Calculations on ZrO₂ in the monoclinic P21/c phase with cation-site fractions of 3.12% Al and 3.12% Y and a compensating O-site vacancy fraction of 1.56% (fully relaxed Zr₃₀AlYO₆₃ supercell, one special quasi-random structure) with r2SCAN+rVV10 (remark: not checked against measurements) yield a smallest pseudocubic lattice constant of 5.140 Å, an intermediate pseudocubic lattice parameter of 5.220 Å and a longest pseudocubic lattice constant of 5.281 Å.
With r2SCAN+rVV10, we obtain for antipolar orthorhombic (Pbca) ZrO₂ doped with 6.25 cat.% Y, charge-compensated by oxygen vacancies on 1.56% of the O sites (-3% biaxial strain relative to the polar phase's (111) plane, lowest-energy orientation for this phase, one Zr₃₀Y₂O₆₃ SQS cell) (remark: not checked against measurements) a smallest pseudocubic lattice constant of 4.998 Å, an intermediate pseudocubic lattice parameter of 5.059 Å and a longest pseudocubic lattice constant of 5.213 Å.
Calculations on Sc-doped tetragonal (P42/nmc) Hf₀.₅Zr₀.₅O₂ with Sc on 12.5% of cation sites and compensating vacancies on 3.12% of O sites (0% biaxial strain relative to the polar phase's (111) plane, lowest-energy orientation for this phase, one Hf₁₄Zr₁₄Sc₄O₆₂ SQS cell) with DFT (PBEsol) (remark: not checked against measurements) yield a smallest pseudocubic lattice constant of 5.055 Å, an intermediate pseudocubic lattice parameter of 5.056 Å and a longest pseudocubic lattice constant of 5.135 Å.
With DFT (PBEsol), we obtain for polar orthorhombic (Pca21) Hf₀.₅Zr₀.₅O₂ with Mg on 3.12% of the cation sites and compensating vacancies on 1.56% of the O sites (+3% biaxial strain relative to the polar phase's (111) plane, lowest-energy orientation for this phase, one Zr₁₆Hf₁₅MgO₆₃ SQS cell) (remark: not checked against measurements) a smallest pseudocubic lattice constant of 5.100 Å, an intermediate pseudocubic lattice parameter of 5.108 Å and a longest pseudocubic lattice constant of 5.303 Å.
Calculations on Cr-doped tetragonal (P42/nmc) HfO₂ with Cr on 6.25% of cation sites and compensating vacancies on 1.56% of O sites (fully relaxed Hf₃₀Cr₂O₆₃ supercell, one special quasi-random structure) with DFT-LDA (remark: not checked against measurements; the tetragonal cell is distorted, and is tetragonal only on average) yield a smallest pseudocubic lattice constant of 5.008 Å, an intermediate pseudocubic lattice parameter of 5.025 Å and a longest pseudocubic lattice constant of 5.130 Å.
Calculations on monoclinic P21/c ZrO₂ with 6.25% cation-site B doping and 1.56% of O sites vacant for charge compensation (fully relaxed Zr₃₀B₂O₆₃ supercell, one special quasi-random structure) with DFT (PBEsol) (remark: not checked against measurements) yield a smallest pseudocubic lattice constant of 5.133 Å, an intermediate pseudocubic lattice parameter of 5.170 Å and a longest pseudocubic lattice constant of 5.325 Å.
Calculations on polar orthorhombic (Pca21) ZrO2 with Mg on 3.12% of the cation sites and compensating vacancies on 1.56% of the O sites (clamped to the polar phase's (111) plane at 0% biaxial strain, in its own lowest orientation, one quasi-random Zr31MgO63 cell) with DFT (PBEsol) (remark: not checked against measurements) yield a smallest pseudocubic lattice constant of 5.054 Å, an intermediate pseudocubic lattice parameter of 5.079 Å and a longest pseudocubic lattice constant of 5.250 Å.
Calculations on Pb-doped tetragonal (P42/nmc) ZrO₂ with Pb on 9.38% of cation sites and compensating vacancies on 4.69% of O sites (fully relaxed Zr₂₉Pb₃O₆₁ supercell, one special quasi-random structure) with DFT-LDA (remark: not checked against measurements; the tetragonal cell is distorted, and is tetragonal only on average) yield a smallest pseudocubic lattice constant of 5.083 Å, an intermediate pseudocubic lattice parameter of 5.084 Å and a longest pseudocubic lattice constant of 5.127 Å.
Calculations on antipolar orthorhombic (Pbca) Hf₀.₅Zr₀.₅O₂ doped with 3.12 cat.% Ba, charge-compensated by oxygen vacancies on 1.56% of the O sites (fully relaxed Zr₁₆Hf₁₅BaO₆₃ supercell, one special quasi-random structure) with DFT-LDA (remark: not checked against measurements) yield a smallest pseudocubic lattice constant of 4.970 Å, an intermediate pseudocubic lattice parameter of 5.047 Å and a longest pseudocubic lattice constant of 5.215 Å.
With r2SCAN+rVV10, we obtain for monoclinic (P21/c) Hf0.5Zr0.5O2 with La on 6.25% of the cation sites and compensating vacancies on 1.56% of the O sites (clamped to the polar phase's (001) plane at +2% biaxial strain, in its own lowest orientation, one quasi-random Hf15Zr15La2O63 cell) (remark: not checked against measurements) a smallest pseudocubic lattice constant of 5.163 Å, an intermediate pseudocubic lattice parameter of 5.167 Å and a longest pseudocubic lattice constant of 5.387 Å.
Calculations on ZrO₂ in the monoclinic P21/c phase with cation-site fractions of 6.25% La and 3.12% Ce and a compensating O-site vacancy fraction of 1.56% (fully relaxed Zr₂₉La₂CeO₆₃ supercell, one special quasi-random structure) with DFT-LDA (remark: not checked against measurements) yield a smallest pseudocubic lattice constant of 5.119 Å, an intermediate pseudocubic lattice parameter of 5.223 Å and a longest pseudocubic lattice constant of 5.245 Å.
With r2SCAN+rVV10, we obtain for tetragonal ZrO₂ in P42/nmc with Ga at 3.12% and Sc at 3.12% of the cation sites and O vacancies at 1.56% of the O sites for charge neutrality (fully relaxed Zr₃₀GaScO₆₃ supercell, one special quasi-random structure) (remark: not checked against measurements) a smallest pseudocubic lattice constant of 5.076 Å, an intermediate pseudocubic lattice parameter of 5.076 Å and a longest pseudocubic lattice constant of 5.176 Å.
With HSE06 hybrid DFT, we obtain for Sc/V co-doped tetragonal ZrO₂ (P42/nmc) with 9.38% Sc and 9.38% V on the cation sites (fully relaxed Zr₂₆Sc₃V₃O₆₄ supercell, one special quasi-random structure) (remark: not checked against measurements; the tetragonal cell is distorted, and is tetragonal only on average) a smallest pseudocubic lattice constant of 5.043 Å, an intermediate pseudocubic lattice parameter of 5.096 Å and a longest pseudocubic lattice constant of 5.212 Å.
Calculations on In/Nb co-doped tetragonal HfO₂ (P42/nmc) with 3.12% In and 3.12% Nb on the cation sites (fully relaxed Hf₃₀InNbO₆₄ supercell, one special quasi-random structure) with r2SCAN+rVV10 (remark: not checked against measurements) yield a smallest pseudocubic lattice constant of 5.048 Å, an intermediate pseudocubic lattice parameter of 5.050 Å and a longest pseudocubic lattice constant of 5.188 Å.
With r2SCAN+rVV10, we obtain for tetragonal (P42/nmc) HfO2 with uncompensated vacancies on 1.56% of the O sites (clamped to the polar phase's (111) plane at +2% biaxial strain, in its own lowest orientation, Hf32O63 cell) (remark: not checked against measurements; the tetragonal cell is distorted, and is tetragonal only on average) a smallest pseudocubic lattice constant of 5.072 Å, an intermediate pseudocubic lattice parameter of 5.078 Å and a longest pseudocubic lattice constant of 5.202 Å.
With r2SCAN+rVV10, we obtain for orthorhombic Pbca (antipolar) HfO₂ doped with Ca at a 3.12% cation-site fraction and O-deficient through 1.56% compensating and 1.56% uncompensated O-site vacancies (fully relaxed Hf₃₁CaO₆₂ supercell, one special quasi-random structure) (remark: not checked against measurements) a smallest pseudocubic lattice constant of 4.992 Å, an intermediate pseudocubic lattice parameter of 5.060 Å and a longest pseudocubic lattice constant of 5.220 Å.
Calculations on gadolinium and tantalum co-doped HfO₂, monoclinic P21/c polymorph, 12.5% and 12.5% of cation sites respectively (fully relaxed Hf₂₄Gd₄Ta₄O₆₄ supercell, one special quasi-random structure) with DFT (PBEsol) (remark: not checked against measurements) yield a smallest pseudocubic lattice constant of 5.122 Å, an intermediate pseudocubic lattice parameter of 5.214 Å and a longest pseudocubic lattice constant of 5.286 Å.
With r2SCAN+rVV10, we obtain for monoclinic (P21/c) Hf0.5Zr0.5O2 with La on 12.5% of the cation sites and Ta on 12.5% of the cation sites (stress-free, one quasi-random Hf12Zr12La4Ta4O64 cell) (remark: not checked against measurements) a smallest pseudocubic lattice constant of 5.154 Å, an intermediate pseudocubic lattice parameter of 5.276 Å and a longest pseudocubic lattice constant of 5.282 Å.
With r2SCAN+rVV10, we obtain for non-polar orthorhombic (Pbcn) HfO2 with Ce on 6.25% of the cation sites, with the dopants filling adjacent cation planes in turn, normal to the polar phase's b axis (stress-free, Hf30Ce2O64 cell) a smallest pseudocubic lattice constant of 4.944 Å, an intermediate pseudocubic lattice parameter of 5.217 Å and a longest pseudocubic lattice constant of 5.702 Å.
With r2SCAN+rVV10, we obtain for tetragonal (P42/nmc) ZrO₂ with Ce on 6.25% of the cation sites, the dopants occupying adjacent cation planes in turn, normal to the b axis of the polar phase (no applied stress or strain, modeled with a Zr₃₀Ce₂O₆₄ cell) a smallest pseudocubic lattice constant of 5.104 Å, an intermediate pseudocubic lattice parameter of 5.104 Å and a longest pseudocubic lattice constant of 5.217 Å.
With r2SCAN meta-GGA, we obtain for monoclinic (P21/c) Hf0.75Zr0.25O2 with uncompensated vacancies on 3.12% of the O sites (stress-free, one quasi-random Hf24Zr8O62 cell) (remark: not checked against measurements) a smallest pseudocubic lattice constant of 5.118 Å, an intermediate pseudocubic lattice parameter of 5.194 Å and a longest pseudocubic lattice constant of 5.287 Å.
With r2SCAN meta-GGA, we obtain for orthorhombic antipolar ZrO₂ (space group No. 61, Pbca) containing lanthanum on 6.25% and niobium on 6.25% of its cation sites (fully relaxed Zr₂₈La₂Nb₂O₆₄ supercell, one special quasi-random structure) (remark: not checked against measurements) a smallest pseudocubic lattice constant of 5.081 Å, an intermediate pseudocubic lattice parameter of 5.130 Å and a longest pseudocubic lattice constant of 5.286 Å.
With DFT-LDA, we obtain for monoclinic P21/c Hf₀.₅Zr₀.₅O₂ with 6.25% cation-site B doping and 1.56% of O sites vacant for charge compensation (fully relaxed Hf₁₅Zr₁₅B₂O₆₃ supercell, one special quasi-random structure) (remark: not checked against measurements) a smallest pseudocubic lattice constant of 5.069 Å, an intermediate pseudocubic lattice parameter of 5.126 Å and a longest pseudocubic lattice constant of 5.258 Å.
With DFT-LDA, we obtain for aluminum-doped monoclinic ZrO₂, S.G. P21/c, 6.25% cation-site doping, O-site vacancies 1.56% compensating and 1.56% uncompensated (fully relaxed Zr₃₀Al₂O₆₂ supercell, one special quasi-random structure) (remark: not checked against measurements) a smallest pseudocubic lattice constant of 5.084 Å, an intermediate pseudocubic lattice parameter of 5.140 Å and a longest pseudocubic lattice constant of 5.228 Å.